DFT results

yttrium carbodiimide (Y₂(CN₂)₃) in C2/m, Li interstitial (Liᵢ); r2SCAN; partial atomic volume of a single added Li atom: 2.5 Å^3; change in total magnetic moment of the cell on adding one Li atom: 0.00 Bohr magnetons
CdGe₂Na₂Se₆ in Cc, Li interstitial (Liᵢ); r2SCAN+rVV10; partial atomic volume of a single added Li atom: 7.6 Å^3; change in total magnetic moment of the cell on adding one Li atom: 0.00 Bohr magnetons
body-centered tetragonal niobium dioxide in I4₁/a, Li interstitial (Liᵢ); r2SCAN; partial atomic volume of a single added Li atom: 3.7 Å^3; change in total magnetic moment of the cell on adding one Li atom: 0.00 Bohr magnetons
Ga₂GeMgN₄ in I4̄2m, Li interstitial (Liᵢ); r2SCAN; partial atomic volume of a single added Li atom: 11.2 Å^3; change in total magnetic moment of the cell on adding one Li atom: 0.00 Bohr magnetons
inverse spinel magnesium gallate in Imma, Li interstitial (Liᵢ); r2SCAN; partial atomic volume of a single added Li atom: 10.2 Å^3; change in total magnetic moment of the cell on adding one Li atom: 0.00 Bohr magnetons
gamma-C2S in Pnma, Li interstitial (Liᵢ); r2SCAN; partial atomic volume of a single added Li atom: 8.4 Å^3
strontium copper nitride (Sr₆Cu₃N₅) in P4₂mc, Li interstitial (Liᵢ); r2SCAN; partial atomic volume of a single added Li atom: 8.0 Å^3; change in total magnetic moment of the cell on adding one Li atom: 0.00 Bohr magnetons
mercury cadmium telluride (Hg₃CdTe₄) in P4̄3m, Li interstitial (Liᵢ); r2SCAN+rVV10; partial atomic volume of a single added Li atom: 18.7 Å^3; change in total magnetic moment of the cell on adding one Li atom: 0.00 Bohr magnetons
barium zirconium oxide (Ba₃Zr₂O₇) in I4/mmm, Li interstitial (Liᵢ); r2SCAN; partial atomic volume of a single added Li atom: 7.6 Å^3; change in total magnetic moment of the cell on adding one Li atom: 0.00 Bohr magnetons